crystal & case & method & length of the reacting Co–O bond in the first reactant [Å] & MBO of the reacting Co–O bond in reactant 1 & q(Co) (Hirshfeld, reactant 1) [e] & r(H-O) for the reacting bond of reactant 2 [Å] & Mayer bond order of the reacting H-O bond in the second reactant \\
\hline
gas-phase reaction Co(acac)2 + CH$_{3}$OH → Co(CH$_{3}$O)(acac) + Hacac & Hacac: acetylacetone (enol), acac: acetylacetonate & ωB97X-D3(BJ) & 1.95 & 0.97 & 0.43 & 0.96 & 0.98 \\